Crystal & System & Method & Remark & C_Q (e²qQ/h) of ¹⁷O [MHz] \\
\hline
low-density a-InGaZnO4 model with ρ = 4.75 g·cm⁻³ & O atom (bonded to 1 In, 1 Ga and 1 Zn; 3.48 Å from the defect) at interstitial H (charge -1; as a hydroxyl; nearest metals Zn at 2.5 Å, Zn at 2.5 Å, Zn at 3.2 Å, Ga at 3.6 Å and In at 3.6 Å) & LAK on r2SCAN geometries & such values missed their lab check; a learned potential made the glass; metals trap two of the electrons, and in HSE06 such forms are almost never as stable as charge +1 & 4.19 \\